Simulation summary

[r2SCAN+rVV10] clean Co(0001) surface, surface Co atom (bonded to H and 9 Co, and to C of the adsorbate; level with the adsorbate-free surface's top heavy atom; one of 2 alike) beside intact adsorbed (benzene)(1,3-cyclohexadiene)ruthenium, coverage 1.19 per nm² (remark: partly dissociated, with a bond stretched by over 18%): Co–H bond length = 1.81 angstrom, minimum Co–Co bond length = 2.40 angstrom, longest Co–Co bond = 2.53 angstrom, Co–C bond length to the adsorbate = 2.15 angstrom